A Ga atom (neighbours O at 1.82, 1.87, 1.93 and 2.33 Å; H at 1.55 Å; nearest metal Ga at 3.01 Å; 1.55 Å from the defect) at interstitial H (charge -1; as H on metal; nearest metals Ga at 1.5 Å, Ga at 1.7 Å, Ga at 2.9 Å, In at 3.0 Å and In at 3.3 Å) in amorphous InGaO_x (In/Ga = 1/1) was studied in r²SCAN (remark: not checked against measurements; a learned potential made the glass; usually not the lowest form at this charge; without the cell's charged background, about 0.2 eV higher per unit of positive charge; with the core hole its sign may differ), where its initial-state ΔBE(Ga 1s) vs. the Ga mean in the defect-free film equals -0.39 eV and its change in the atom's initial-state Ga 1s binding energy on introducing the defect equals -0.08 eV.